First-principles data

Mn₂P₃O₁₀ (#11) by r2SCAN+U -> saturation magnetic polarisation Js 0.59 T
Cs₂NiTe₂ (#71) by r2SCAN+SOC -> valence-band spin splitting Δv 0.00 meV, VB spin-splitting coefficient α 0.00 eV Å, energy separation of the spin-split conduction bands 0.00 meV, spin-splitting coefficient α for conduction electrons 0.00 eV Å